Calculated properties

Compound  Space group  Functional  Result
C14H18BrNO4S  P2_1  r2SCAN+rVV10  modulus of the sulfur nuclear quadrupole coupling e²Qq/h 10.6 MHz; highest pure quadrupole resonance frequency of sulfur 5.35 MHz; bromine electric field gradient (Vzz) 67.7 ×10²¹ V/m²; EFG asymmetry (Br) 0.04; modulus of the bromine nuclear quadrupole coupling e²Qq/h 505 MHz; highest pure quadrupole resonance frequency of bromine 253 MHz
MgTa2Ru5B2  P4/mbm  r2SCAN  modulus of the tantalum nuclear quadrupole coupling e²Qq/h 278 MHz; highest pure quadrupole resonance frequency of tantalum 54.4 MHz; boron electric field gradient (Vzz) 0.29 ×10²¹ V/m²; EFG asymmetry (B) 0.21; modulus of the boron nuclear quadrupole coupling e²Qq/h 0.282 MHz; highest pure quadrupole resonance frequency of boron 0.142 MHz